[harmonic transition-state theory on RPBE//rev-vdW-DF2] surface reaction CHC(C)O(ads) + O(ads) → CC(C)O(ads) + OH(ads) on Ru(10-15): log10 of the forward rate constant in site⁻¹ s⁻¹ at 200 °C and unit coverages = -3.3, log10 of the forward rate constant in site⁻¹ s⁻¹ at 300 °C and unit coverages = -0.4, log10 of the forward rate constant in site⁻¹ s⁻¹ at 400 °C and unit coverages = 1.7, log10 kb (s⁻¹ per site, unit coverages) at 300 °C = 2.3
[harmonic transition-state theory on rev-vdW-DF2] reaction of adsorbed AlF with adsorbed H to form adsorbed Al and adsorbed HF on Rh(111) (remark: this method missed its lab check on barriers; only an estimate, as no saddle converged): log10 of the forward rate constant in site⁻¹ s⁻¹ at 200 °C and unit coverages = -11.1, log10 of the forward rate constant in site⁻¹ s⁻¹ at 300 °C and unit coverages = -6.7, log10 of the forward rate constant in site⁻¹ s⁻¹ at 400 °C and unit coverages = -3.6, log10 kb (s⁻¹ per site, unit coverages) at 300 °C = 12.6